First-principles data

LAK + defect scattering theory run on CuAl (space group C2/m, No. 12), substitutional Ti impurity at the Al site, the 4i Al site whose nearest neighbor is Cu at 2.43 Å, cell with β = 125° (remark: not checked against measurements) finished: Δρ0,avg/c in the dilute limit = 24.3 μΩ cm per at.%
r²SCAN + defect scattering theory run on molybdenum disilicide (MoSi2) (space group I4/mmm, No. 139), O interstitial (remark: not checked against measurements; only the initial slope, as a whole at.% may add far less) finished: Δρ0,avg/c in the dilute limit = 43.7 μΩ cm per at.%, specific residual resistivity along the a axis (dilute limit) = 29.3 μΩ cm per at.%, Δρ0,c per at.% in the dilute limit = 72.7 μΩ cm per at.%
r²SCAN + defect scattering theory run on Al3Y (space group P63/mmc, No. 194), substitutional Cl impurity at the Al site (remark: not checked against measurements) finished: Δρ0,avg/c in the dilute limit = 54.0 μΩ cm per at.%, specific residual resistivity along the a axis (dilute limit) = 66.6 μΩ cm per at.%, Δρ0,c per at.% in the dilute limit = 28.9 μΩ cm per at.%
PBEsol + defect scattering theory run on Rh2Si (space group Pnma, No. 62), missing Rh atom, the 4c Rh site whose nearest neighbor is Si at 2.39 Å (remark: not checked against measurements) finished: Δρ0,avg/c in the dilute limit = 35.3 μΩ cm per at.%